Relaxed structures from a DFT study of these cases:
- HfCl4 adsorbed on GaN(0001), with OH on three in four of the top Ga atoms and H2O on the rest
- the reaction O-H* + HfCl4 → O-HfCl3* + HCl on GaN(0001), with OH on three in four of the top Ga atoms and H2O on the rest

They can include metastable forms and reference structures, such as a clean host or a free molecule. Learned potentials proposed many of the starting structures, and made any amorphous part.

A slab (Cl3Ga48H23HfN48O12), relaxed in r2SCAN+rVV10 with the first 57 atoms held:
135
Lattice="11.0056 0 0 -5.5028 9.5311 0 0 0 30" pbc="T T F"
H 1.828 0.011 6
H -0.904 1.588 6.001
H 1.827 3.166 6.001
H 7.331 3.188 6
H 4.599 4.765 6.001
H 7.33 6.343 6
H 1.828 6.365 6.001
H -0.904 7.942 6.001
H 1.828 9.52 6.001
N 7.339 0.003 7.021
N 4.586 1.588 6.954
N 10.085 1.588 7.021
N 1.836 3.18 7.021
N 7.339 3.174 7.02
N -0.917 4.766 6.954
N 4.582 4.765 7.021
N -3.667 6.357 7.02
N 1.836 6.351 7.021
N -0.921 7.942 7.021
N 4.586 7.942 6.954
N -3.667 9.528 7.02
Ga 3.708 0.068 7.604
Ga 0.917 1.588 7.64
Ga 6.341 1.589 7.604
Ga 3.708 3.109 7.604
Ga -1.795 3.245 7.604
Ga 0.839 4.766 7.604
Ga 6.42 4.765 7.64
Ga -1.795 6.286 7.604
Ga 3.708 6.422 7.604
Ga 0.917 7.942 7.64
Ga 6.342 7.943 7.604
Ga 3.708 9.463 7.604
N 3.668 0 9.56
N 9.171 0 9.56
N 0.917 1.588 9.56
N 6.42 1.588 9.56
N -1.834 3.177 9.56
N 3.668 3.177 9.56
N 0.917 4.766 9.56
N 6.42 4.766 9.56
N -1.834 6.354 9.56
N 3.668 6.354 9.56
N -4.586 7.943 9.56
N 0.917 7.943 9.56
Ga 1.834 0 10.198
Ga 7.337 0 10.198
Ga -0.917 1.588 10.198
Ga 4.586 1.588 10.198
Ga 1.834 3.177 10.198
Ga 7.337 3.177 10.198
Ga -0.917 4.766 10.198
Ga 4.586 4.766 10.198
Ga -3.668 6.354 10.198
Ga 1.834 6.354 10.198
Ga -0.917 7.943 10.198
Ga 4.586 7.943 10.198
N 7.339 0.005 12.143
N -0.918 1.589 12.14
N 4.581 1.591 12.136
N 1.829 3.176 12.144
N 7.331 3.177 12.142
N -0.914 4.766 12.144
N 4.592 4.769 12.141
N 1.84 6.35 12.141
N 7.332 6.34 12.141
N -0.917 7.946 12.133
N 4.586 7.954 12.148
N -3.667 9.524 12.138
Ga 3.672 0.006 12.786
Ga 9.17 0.011 12.807
Ga 0.915 1.577 12.78
Ga 6.408 1.592 12.799
Ga 3.673 3.181 12.782
Ga 9.164 3.176 12.79
Ga 0.917 4.767 12.787
Ga 6.418 4.754 12.82
Ga -1.837 6.357 12.773
Ga 3.68 6.36 12.784
Ga 0.92 7.944 12.769
Ga 6.425 7.931 12.786
N 0.926 1.567 14.711
N 6.388 1.587 14.736
N -1.837 3.189 14.725
N 3.663 3.187 14.718
N -1.83 6.359 14.711
N 3.686 6.378 14.729
N 0.92 7.935 14.69
N 6.431 7.919 14.73
N -1.823 9.53 14.732
N 9.173 0.024 14.775
N 6.412 4.745 14.768
N 0.925 4.771 14.769
Ga 1.841 3.16 15.293
Ga -0.921 4.77 15.318
Ga 1.854 6.385 15.335
Ga -0.9 7.942 15.316
Ga 4.598 7.959 15.333
Ga 7.313 0.006 15.37
Ga -0.902 1.62 15.401
Ga 4.568 1.6 15.407
Ga 7.33 3.148 15.427
Ga 4.572 4.771 15.405
Ga 7.344 6.33 15.38
Ga -3.648 9.512 15.355
O -0.561 1.841 17.197
O 4.111 1.82 17.185
O 1.726 2.991 17.211
O 7.466 3 17.23
O -1.141 4.792 17.224
O 4.29 4.973 17.196
O -3.288 6.142 17.186
O 1.924 6.581 17.183
O -0.74 7.863 17.179
O 4.968 8.048 17.216
O -3.814 9.229 17.163
O 1.591 9.432 17.154
H 0.853 2.474 17.4
H -2.055 5.233 17.387
H 5.82 8.581 17.419
H 7.165 2.134 17.542
H 2.553 2.505 17.488
H -1.293 2.305 17.632
H 2.613 5.989 17.552
H -1.541 7.521 17.609
H 4.483 4.166 17.689
H 6.96 5.891 17.73
H 2.258 0.187 17.764
H 4.588 1.305 17.859
H -0.521 5.195 17.897
H 4.308 8.129 17.949
Hf 1.027 8.146 18.476
Cl 0.045 6.131 19.603
Cl 3.124 8.104 19.683
Cl 5.277 0.206 19.773

A slab (Cl4Ga48H24HfN48O12), relaxed in r2SCAN+rVV10 with the first 57 atoms held:
137
Lattice="11.0056 0 0 -5.5028 9.5311 0 0 0 30" pbc="T T F"
H 1.828 0.011 6
H -0.904 1.588 6.001
H 1.827 3.166 6.001
H 7.331 3.188 6
H 4.599 4.765 6.001
H 7.33 6.343 6
H 1.828 6.365 6.001
H -0.904 7.942 6.001
H 1.828 9.52 6.001
N 7.339 0.003 7.021
N 4.586 1.588 6.954
N 10.085 1.588 7.021
N 1.836 3.18 7.021
N 7.339 3.174 7.02
N -0.917 4.766 6.954
N 4.582 4.765 7.021
N -3.667 6.357 7.02
N 1.836 6.351 7.021
N -0.921 7.942 7.021
N 4.586 7.942 6.954
N -3.667 9.528 7.02
Ga 3.708 0.068 7.604
Ga 0.917 1.588 7.64
Ga 6.341 1.589 7.604
Ga 3.708 3.109 7.604
Ga -1.795 3.245 7.604
Ga 0.839 4.766 7.604
Ga 6.42 4.765 7.64
Ga -1.795 6.286 7.604
Ga 3.708 6.422 7.604
Ga 0.917 7.942 7.64
Ga 6.342 7.943 7.604
Ga 3.708 9.463 7.604
N 3.668 0 9.56
N 9.171 0 9.56
N 0.917 1.588 9.56
N 6.42 1.588 9.56
N -1.834 3.177 9.56
N 3.668 3.177 9.56
N 0.917 4.766 9.56
N 6.42 4.766 9.56
N -1.834 6.354 9.56
N 3.668 6.354 9.56
N -4.586 7.943 9.56
N 0.917 7.943 9.56
Ga 1.834 0 10.198
Ga 7.337 0 10.198
Ga -0.917 1.588 10.198
Ga 4.586 1.588 10.198
Ga 1.834 3.177 10.198
Ga 7.337 3.177 10.198
Ga -0.917 4.766 10.198
Ga 4.586 4.766 10.198
Ga -3.668 6.354 10.198
Ga 1.834 6.354 10.198
Ga -0.917 7.943 10.198
Ga 4.586 7.943 10.198
N 7.343 0.009 12.139
N -0.917 1.591 12.142
N 4.576 1.589 12.138
N 1.826 3.178 12.146
N 7.333 3.178 12.141
N -0.911 4.763 12.146
N 4.591 4.769 12.142
N 1.84 6.345 12.14
N 7.33 6.34 12.138
N -0.917 7.946 12.136
N 4.585 7.952 12.146
N -3.664 9.527 12.138
Ga 3.669 0.004 12.798
Ga 9.176 0.01 12.802
Ga 0.917 1.577 12.785
Ga 6.404 1.595 12.787
Ga 3.668 3.183 12.784
Ga 9.166 3.177 12.793
Ga 0.916 4.768 12.802
Ga 6.417 4.755 12.817
Ga -1.839 6.351 12.768
Ga 3.678 6.359 12.791
Ga -4.58 7.935 12.782
Ga 0.927 7.943 12.752
N 0.926 1.564 14.713
N 6.387 1.591 14.721
N -1.841 3.188 14.733
N 3.656 3.188 14.716
N -1.834 6.351 14.701
N 3.68 6.374 14.736
N -4.575 7.927 14.717
N 0.938 7.942 14.669
N 9.175 0.021 14.773
N 6.411 4.746 14.769
N 0.92 4.774 14.792
N -1.821 9.522 14.758
Ga 7.312 0.002 15.308
Ga 1.837 3.154 15.314
Ga -0.93 4.773 15.342
Ga -0.88 7.924 15.291
Ga 4.602 7.95 15.342
Ga -0.897 1.618 15.402
Ga 4.566 1.606 15.412
Ga 7.329 3.155 15.409
Ga 4.566 4.768 15.407
Ga 7.34 6.343 15.367
Ga 1.85 6.392 15.365
Ga -3.652 9.512 15.383
O -0.559 7.72 17.101
O -0.588 1.856 17.192
O 4.209 1.931 17.187
O 7.562 2.742 17.184
O 1.717 2.976 17.225
O 4.391 4.943 17.205
O -3.311 6.213 17.175
O 1.884 6.726 17.184
O 5.009 8.027 17.196
O -3.921 9.418 17.197
O 1.622 9.525 17.16
O -1.175 4.841 17.253
H 0.85 2.456 17.419
H -2.057 5.342 17.411
H 5.843 8.625 17.392
H 7.297 0.909 17.486
H 2.529 2.471 17.502
H 9.665 2.273 17.637
H 4.361 4.082 17.644
H 2.597 6.231 17.628
H -1.376 7.778 17.633
H 6.919 6.145 17.744
H 4.389 1.233 17.845
H 6.926 3.089 17.818
H -3.18 9.259 17.808
H -0.522 5.239 17.885
H 4.375 7.953 17.966
Hf 0.946 8.183 18.689
Cl -1.47 9.105 19.309
Cl 3.222 7.564 19.539
Cl 0.142 6.121 19.713
Cl 6.91 0.604 20.024

A slab (Ga48H24N48O12), relaxed in r2SCAN+rVV10 with the first 57 atoms held:
132
Lattice="11.0056 0 0 -5.5028 9.5311 0 0 0 30" pbc="T T F"
H 1.828 0.011 6
H -0.904 1.588 6.001
H 1.827 3.166 6.001
H 7.331 3.188 6
H 4.599 4.765 6.001
H 7.33 6.343 6
H 1.828 6.365 6.001
H -0.904 7.942 6.001
H 1.828 9.52 6.001
N 7.339 0.003 7.021
N 4.586 1.588 6.954
N 10.085 1.588 7.021
N 1.836 3.18 7.021
N 7.339 3.174 7.02
N -0.917 4.766 6.954
N 4.582 4.765 7.021
N -3.667 6.357 7.02
N 1.836 6.351 7.021
N -0.921 7.942 7.021
N 4.586 7.942 6.954
N -3.667 9.528 7.02
Ga 3.708 0.068 7.604
Ga 0.917 1.588 7.64
Ga 6.341 1.589 7.604
Ga 3.708 3.109 7.604
Ga -1.795 3.245 7.604
Ga 0.839 4.766 7.604
Ga 6.42 4.765 7.64
Ga -1.795 6.286 7.604
Ga 3.708 6.422 7.604
Ga 0.917 7.942 7.64
Ga 6.342 7.943 7.604
Ga 3.708 9.463 7.604
N 3.668 0 9.56
N 9.171 0 9.56
N 0.917 1.588 9.56
N 6.42 1.588 9.56
N -1.834 3.177 9.56
N 3.668 3.177 9.56
N 0.917 4.766 9.56
N 6.42 4.766 9.56
N -1.834 6.354 9.56
N 3.668 6.354 9.56
N -4.586 7.943 9.56
N 0.917 7.943 9.56
Ga 1.834 0 10.198
Ga 7.337 0 10.198
Ga -0.917 1.588 10.198
Ga 4.586 1.588 10.198
Ga 1.834 3.177 10.198
Ga 7.337 3.177 10.198
Ga -0.917 4.766 10.198
Ga 4.586 4.766 10.198
Ga -3.668 6.354 10.198
Ga 1.834 6.354 10.198
Ga -0.917 7.943 10.198
Ga 4.586 7.943 10.198
N -0.917 1.598 12.127
N 4.587 1.593 12.14
N 1.838 3.171 12.134
N 7.326 3.172 12.146
N -0.917 4.769 12.139
N 4.589 4.777 12.15
N 7.339 6.341 12.139
N 4.584 7.939 12.148
N -0.905 7.95 12.139
N -3.673 9.518 12.13
N 1.828 9.528 12.146
N 1.834 6.363 12.154
Ga 3.665 0.004 12.779
Ga 9.172 0.011 12.769
Ga 0.917 1.574 12.766
Ga 6.414 1.581 12.812
Ga 3.676 3.182 12.78
Ga 9.163 3.18 12.776
Ga 0.921 4.763 12.766
Ga 6.421 4.76 12.813
Ga -1.829 6.368 12.775
Ga 3.665 6.357 12.814
Ga 0.917 7.949 12.83
Ga 6.424 7.926 12.784
N 3.652 0.009 14.704
N 9.189 0.031 14.695
N 0.922 1.564 14.689
N 3.666 3.194 14.72
N 9.162 3.191 14.718
N 0.924 4.748 14.713
N -1.816 6.37 14.71
N 6.429 7.905 14.732
N 6.402 1.577 14.768
N 6.421 4.755 14.76
N 3.664 6.371 14.792
N 0.918 7.95 14.792
Ga 1.834 3.153 15.272
Ga -0.914 4.771 15.272
Ga 4.597 7.977 15.301
Ga 7.363 0.01 15.414
Ga -0.901 1.614 15.353
Ga 4.553 1.59 15.374
Ga 7.337 3.166 15.405
Ga 4.586 4.764 15.417
Ga -3.638 6.328 15.381
Ga 1.821 6.349 15.41
Ga -0.935 7.972 15.407
Ga -3.668 9.516 15.365
O 4.217 1.739 17.19
O -0.612 1.882 17.157
O 1.764 2.915 17.199
O 7.614 2.961 17.212
O 4.584 4.754 17.244
O -0.739 4.986 17.193
O 1.521 6.141 17.22
O -3.273 6.236 17.198
O -1.167 8.197 17.208
O 4.61 8.322 17.209
O -3.994 9.478 17.182
O 2.263 9.517 17.21
H 2.532 2.323 17.427
H 0.874 2.44 17.377
H 0.147 5.504 17.386
H 5.45 8.843 17.408
H 3.776 8.871 17.405
H -1.349 2.381 17.541
H -1.549 5.435 17.521
H -1.791 7.539 17.543
H 4.351 0.877 17.615
H 7.681 0.888 17.556
H 4.457 3.851 17.569
H -3.287 8.98 17.612
H 6.877 3.286 17.74
H 2.261 5.719 17.676
H 6.972 5.944 17.715
